Calculated properties

DFT (PBEsol) run on monoclinic PdCoSi2 in P21 finished: ρ_calc = 7.551 g/cm³, average nearest-neighbour interatomic distance = 2.379 angstrom, a-axis length = 4.590 angstrom, lattice constant b = 4.612 angstrom, unit-cell parameter c = 4.604 angstrom, cell angle beta (conventional cell) = 91.80 degrees
PET-MAD-S 1.6 (machine-learned potential) run on rhombohedral Al2Zr2HfN5 in R-3m finished: ΔH_f = -1.6 eV atom⁻¹
DFT (PBE) run on CoAg3 in P-6m2, +2% biaxial strain in the (0001) plane finished: cell volume per atom = 17 Å³ per atom
PBE+D3(BJ) run on rhombohedral As2Te2O in R3m (remark: without LO-TO splitting) finished: highest phonon wavenumber at q = 0 (without LO–TO splitting) = 252 cm^-1
DFT (PBEsol) run on orthorhombic NiPd3FeMn3 in Imm2 (remark: not the ground state) finished: a-axis length = 3.925 angstrom, lattice constant b = 3.926 angstrom, unit-cell parameter c = 13.97 angstrom, ρ_calc = 9.233 g/cm³, average nearest-neighbour interatomic distance = 2.598 angstrom, d_min(Mn–first shell) = 2.574 angstrom
DFT (PBE) run on Co3Pt2Pd in P4/mmm, +1.6% uniaxial strain along [110] finished: total magnetic moment per atom = 1.1 μB/atom
DFT (LDA) run on PtPdSi2 in Pmn21, -3% uniaxial strain along [100], other dimensions held finished: average nearest-neighbour interatomic distance = 2.409 angstrom, d_min(Pd–first shell) = 2.405 angstrom, maximum first-shell Pd–neighbour separation r_max = 2.866 angstrom
GLLB-SC run on rhombohedral ZnSnS2 in R3m, biaxially strained by +1.2% in the (0001) plane finished: calculated bandgap energy = 1.9 eV
DFT (PBE) run on monoclinic indium sesquioxide in C2/m (remark: doubtful) finished: calculated bandgap energy = 0.7 eV [measured: In2O3 (Ia-3): band gap = 2.72 eV (single crystal, indirect, optical absorption)]
PET-OMat-S (machine-learned potential) run on MnTe in P63/mmc, +1.5% shear strain between [0001] and [1-100] (remark: doubtful: it relaxed to a cell whose proportions differ from the given one's by over 8%) finished: elastic strain energy = 0.407 meV/atom, shear stress = 0.348 GPa
DFT (PBEsol) run on CaCu5-type Co5La in P6/mmm finished: total magnetic moment per atom = 1.1 μB/atom [measured: saturation moment per atom = 1.22 μB]
PBE+D3(BJ) run on hexagonal zirconium(III) chloride in P63/mcm, +1.5% strain applied along the [1-100] axis finished: elastic strain energy = 0.188 meV/atom, uniaxial stress (tension positive) = 0.278 GPa
MACE-MPA-0 (machine-learned potential) run on MoPt2-type Pt2W finished: cell volume per atom = 15 Å³ per atom
DFT (LDA) run on monoclinic ordered Bi2S1.5Te1.5 in C2/m finished: cell volume per atom = 30 Å³ per atom
DFT (PBE) run on hexagonal Ge3Hf3N8 in P-6, biaxially strained by -1% in the (0001) plane finished: CBM effective mass = 0.32 mₑ
GFN1-xTB (tight binding) run on rhombohedral AlIn5N6 in R3, biaxially strained by -3.6% in the (0001) plane finished: elastic strain energy = 20.16 meV/atom, average of the two in-plane principal stresses (tension taken as positive) = -5.656 GPa
HSE06@PBE run on hexagonal HfSiC2 in P63mc, P3m1 ordering, 50% unlike pairs finished: calculated bandgap energy = 1.8 eV
PBE+D3(BJ) run on monoclinic Sn5CdO6 in Cm, pressurized to 10 GPa finished: a-axis length = 9.918 angstrom, lattice constant b = 5.265 angstrom, unit-cell parameter c = 6.803 angstrom, ρ_calc = 7.575 g/cm³, average nearest-neighbour interatomic distance = 2.161 angstrom
PBE+D3 run on InAl2PAs2 in I-4m2, at 2 GPa finished: calculated bandgap energy = 1.3 eV
DFT (PBEsol) run on tetragonal NbZrCN in P4/mmm, biaxially strained by -0.5% in the (001) plane finished: a-axis length = 3.190 angstrom, unit-cell parameter c = 4.484 angstrom, ρ_calc = 7.649 g/cm³, average nearest-neighbour interatomic distance = 2.242 angstrom, d_min(Nb–first shell) = 2.242 angstrom, maximum first-shell Nb–neighbour separation r_max = 2.255 angstrom
HSE06@PBE run on tetragonal PbZrSr2O6 in P4/mmm finished: calculated smallest direct gap = 3.511 eV
optB86b-vdW run on cubic manganese aluminum in Pm-3m finished: total magnetic moment per atom = 0.9 μB/atom
DFT (PBEsol) run on tetragonal HgCd2S3 in I-4m2, biaxially strained by -1% in the (001) plane finished: lowest zone-center optical phonon frequency (negative if imaginary) = 30.87 cm^-1
HSE06+D3(BJ)-ATM run on KSbO3 in R-3, +2.25% shear strain between [0001] and [11-20] finished: calculated smallest direct gap = 4.399 eV